1. tetragonal Ta2Mn3Al (P4/mmm), -3.6% biaxial strain in (110), no Poisson relaxation: MACE-MPA-0 (machine-learned potential) strain energy per atom 60.04 meV per atom, mean in-plane stress (negative in compression) -21.75 GPa
2. cubic Co4CuSe8 (F-43m), uniaxially strained by +2.4% along [001], zero transverse strain: PET-OMat-S (machine-learned potential) strain energy per atom 2.748 meV per atom, uniaxial stress (tension positive) 1.964 GPa